Calculated properties

compound & system & functional & remark & result \\
\hline
gaseous AlMe2(Me-amd) & name: (N,N'-dimethylacetamidinato)dimethylaluminium & G0W0@ωB97X-D3(BJ)//ωB97X-D3(BJ) & not checked against measurements & electron binding energy of occupied level 20, numbered downward from the highest with degenerate levels taken together 24.1 eV; electron binding energy of occupied level 21, numbered downward from the highest with degenerate levels taken together 26.9 eV; electron binding energy of occupied level 22, numbered downward from the highest with degenerate levels taken together 29.6 eV \\
gaseous AlF3(py) & name: trifluoro(pyridine)aluminium & G0W0@ωB97X-D3(BJ)//ωB97X-D3(BJ) & not checked against measurements & electron binding energy of occupied level 20, numbered downward from the highest with degenerate levels taken together 30.9 eV; electron binding energy of occupied level 21, numbered downward from the highest with degenerate levels taken together 35.2 eV \\